First-principles data

PET-MAD-S 1.6 (machine-learned potential) predicts that ordered ZnS<sub>0.625</sub>Se<sub>0.375</sub> [P3m1] (+2% biaxial strain parallel to (0001)) has an elastic strain energy of 7.107 meV atom⁻¹ and an average in-plane stress (σ<sub>xx</sub> + σ<sub>yy</sub>)/2 (tensile > 0) of 2.677 GPa.
PBE+D3(BJ) predicts that Ge3As4 [P63/m] has a DOS near E<sub>F</sub> (about ±0.4 eV) of 0.288 states/eV per atom.